Calculated properties

PBEsol predicts that a N atom occupying a C lattice site in PbGeCSi [R3m, No. 160] (25% N-doped) has a cell parameter a of 3.841 Å, a lattice parameter c of 18.68 Å, a mean dopant–nearest-neighbour distance of 1.778 Å and a relative change in mean atomic volume of 1.033 %.

WC predicts that AlIn$_3$Sc$_4$N$_8$ [Cm, No. 8] has a hole effective mass m$_h$* harmonically averaged over directions of 0.502 m₀.

PBEsol predicts that Ge substituting for Ga in Al2Ga2SiO8 [C2/m] (1 in 4) (remark: doubtful: it includes the strain energy of another functional's geometry) has an energy of substitution of 2.8 eV.

optB86b-vdW predicts that the (001) surface of B-Ta2O5 [C2/c] (8.0 Å film) (remark: doubtful: it includes the strain energy of another functional's geometry) has a surface energy γ of 1.8 J/m².

PBE+D3(BJ) predicts that an isolated sheet of gallium(II) sulfide has an EA of 3.8 eV.

PBE gives the (100) facet of PtPdNa$_4$As$_4$ [C2/m, No. 12] (film thickness 6.8 Å) a surface energy γ of 0.3 J/m².

PET-OMat-S (machine-learned potential) gives the (100) surface of Cs2ZrPAs [Immm] (5.2 Å film) a surface energy γ of 0.2 J/m².

PBE+D4 gives a Mg atom occupying an Al lattice site in InAlGaP$_3$ [P3m1, No. 156] (1 out of 4) (remark: doubtful: it includes the strain energy of another functional's geometry) an energy of substitution of 1.0 eV.

vdW-DF-cx gives the (10-10) facet of Sn$_6$Cu$_2$Au$_3$Co [P-3m1, No. 164] (film thickness 3.6 Å) (remark: doubtful: it includes the strain energy of another functional's geometry) a surface energy γ of 1.0 J/m².

SevenNet-l3i5 (machine-learned potential) gives RhFeGe [P-62m, No. 189] a volume of 14 A^3/atom.

PBE predicts that neutral interstitial B in monoclinic TiNi (Ti-rich chemical potentials, 24 atoms per supercell, biaxial ε$_∥$ = -1.5% in (010)) has a formation energy E$_f$ of 0.0 eV.

PBEsol gives an isolated sheet of CoCrS$_2$Br$_2$ a VBM depth below vacuum of 5.7 eV.